Calculated properties

orthorhombic Sr$_{3}$CuZn$_{3}$ (space group Imm2, no. 44) by r2SCAN → density 4.42 g/cm³, energy above competing phases 12 meV/atom, cohesive energy 2.13 eV/atom, states at Fermi level 0.75 per eV per atom
monoclinic Zn$_{15}$Si$_{17}$As$_{16}$P$_{16}$ (space group C2, no. 5), non-spin-polarized by r2SCANh → density 4.07 g/cm³
tetragonal BaMg$_{11}$ (space group I4$_{1}$/amd, no. 141) by r2SCAN → density 2.15 g/cm³, energy above competing phases -1 meV/atom, cohesive energy 1.79 eV/atom, states at Fermi level 0.31 per eV per atom
hexagonal Mg$_{2}$IrAl$_{3}$ (space group P6$_{3}$/mmc, no. 194) by r2SCAN → density 5.36 g/cm³, energy above competing phases 12 meV/atom, cohesive energy 4.04 eV/atom, states at Fermi level 0.41 per eV per atom
tetragonal Hf$_{3}$Au$_{4}$ (space group I4/mmm, no. 139) by r2SCAN → density 16.63 g/cm³, energy above competing phases -3 meV/atom, cohesive energy 5.28 eV/atom, states at Fermi level 0.35 per eV per atom
Sr3Zn4Ge4 (space group Immm) by r2SCAN+rVV10 → density 5.59 g/cm³, energy above competing phases 5 meV/atom, cohesive energy 3.16 eV/atom, states at Fermi level 0.26 per eV per atom
tetragonal ScTiP (space group P4/nmm, no. 129) by r2SCAN+rVV10 → density 4.15 g/cm³, energy above competing phases -44 meV/atom, cohesive energy 5.49 eV/atom, states at Fermi level 0.66 per eV per atom
white P (space group P-1) by r2SCAN+rVV10 → density 1.97 g/cm³, energy above competing phases 173 meV/atom, cohesive energy 3.38 eV/atom [experiment: density 1.88 g/cm³ (β white, low-temperature phase, actual measurement temperature unclear); P (white, I-43m): cohesive energy 75 kcal/mol (atomisation enthalpy at 300 K)]
monoclinic Na$_{2}$PbIn$_{2}$O$_{6}$ (space group C2/m, no. 12) by r2SCAN → density 6.27 g/cm³, energy above competing phases 44 meV/atom, cohesive energy 4.05 eV/atom
Cr2UO6 (space group P-31m) by r2SCAN → density 7.29 g/cm³, energy above competing phases -18 meV/atom, cohesive energy 6.09 eV/atom [experiment: Cr2UO6 (phase not stated): density 7.31 g/cm³ (calculated from X-ray cell, powder X-ray diffraction)]
rhombohedral Cu$_{2}$CdSn$_{3}$S$_{8}$ (space group R$\bar{3}$m, no. 166) by r2SCAN+rVV10 → density 4.71 g/cm³, energy above competing phases -9 meV/atom, cohesive energy 3.72 eV/atom
orthorhombic HfTi$_{3}$N (space group Pmn2$_{1}$, no. 31) by r2SCAN → density 7.18 g/cm³, energy above competing phases 53 meV/atom, cohesive energy 5.88 eV/atom, states at Fermi level 0.59 per eV per atom